Simulation summary

Li2CaCeBr8 in P-1 / r2SCAN+rVV10 / formation energy per atom -1.85 eV per atom
monoclinic intermetallic BaCa₂Ag₂ in P2₁/m, no. 11 / DFT (r2SCAN) / elastic stiffness C46 0.3 GPa
orthorhombic intermetallic Zr₂Ni₃Ir₃ in Pmmm, no. 47 / DFT (r2SCAN) / nearest-neighbour bond length d(Ni–Ir) 2.70 Å / shortest Ni–Ni distance 2.70 Å / nearest-neighbour bond length d(Zr–Ir) 2.70 Å
orthorhombic sodium strontium chloride Na₄SrCl₆ in Cmcm, no. 63 / DFT (r2SCAN) / Vzz at the Sr nucleus 4.08 ×10²¹ V/m² / asymmetry parameter of the electric field gradient at Sr 0.91 / magnitude of CQ(Sr) 30.1 MHz / frequency of the uppermost Sr NQR line 4.66 MHz
tetragonal calcium palladium copper silicide Ca₂Pd₃CuSi₄ in P-4m2, no. 115 / DFT (r2SCAN) / elastic stiffness C11 168 GPa / elastic stiffness C12 52.9 GPa / elastic stiffness C13 101 GPa / elastic stiffness C33 158 GPa / elastic stiffness C44 44.3 GPa / elastic stiffness C66 28.7 GPa
rhombohedral thallium lead magnesium oxide Tl₂PbMgO₆ in R3, no. 146 / DFT (r2SCAN) / mean atomic volume 13.1 Å3/atom
KBaTaO4 in I4mm / DFT (r2SCAN) / energy separation ΔE to the next valence band 0.00 eV
orthorhombic intermetallic HoPtAl in Pnma, no. 62 / DFT (r2SCAN) / width of the hyperbolic region 0.00 eV / average interband ε₂ between 800 and 2500 nm 38
RbTlHg2F8 in P2/m / hybrid DFT (HSE06) / computed E_gap 3.56 eV
hexagonal intermetallic SrMgAg in P-62m, no. 189 / DFT (r2SCAN) / optical reflectivity R at 450 nm 65 % / optical reflectivity R at 550 nm 70 % / optical reflectivity R at 633 nm 74 % / optical reflectivity R at 650 nm 75 %
tetragonal intermetallic TiTaMnRh in P4mm, no. 99 / DFT (r2SCAN) (remark: metallic, and in good metals electrons carry most of the heat) / ratio of bulk modulus to shear modulus 3.16 / P-wave velocity VP 5.34 km s⁻¹ / transverse sound velocity 2.52 km s⁻¹ / average sound velocity 2.84 km s⁻¹ / characteristic Debye temperature Θ 347 K / theoretical minimum κL 0.98 W m-1 K-1
monoclinic Fe₂PoBr₈ in C2/m, no. 12 / r2SCAN+U+rVV10 / absolute local spin moment on Fe including SOC 3.49 Bohr magnetons
monoclinic FeCH₃PO₃·H₂O in P2₁, no. 4 / r2SCAN+rVV10 / bulk modulus B0 24 GPa
orthorhombic CuNiSbSe₃ in P2₁2₁2₁, no. 19 / DFT (r2SCAN) / Vzz at the Cu nucleus 2.34 ×10²¹ V/m² / asymmetry parameter of the electric field gradient at Cu 0.26 / magnitude of CQ(Cu) 12.4 MHz / frequency of the uppermost Cu NQR line 6.28 MHz / Vzz at the Ni nucleus -8.47 ×10²¹ V/m² / asymmetry parameter of the electric field gradient at Ni 0.23
monoclinic lithium copper cadmium fluoride Li₂CuCdF₆ in C2/c, no. 15 / r2SCAN+U / magnetic moment at the Cu site 0.81 Bohr magnetons
monoclinic yttrium scandium sulfide Y₅ScS₆ in C2/m, no. 12 / DFT (r2SCAN) / Vzz at the Sc nucleus 0.24 ×10²¹ V/m² / asymmetry parameter of the electric field gradient at Sc 0.18 / magnitude of CQ(Sc) 1.29 MHz / frequency of the uppermost Sc NQR line 0.275 MHz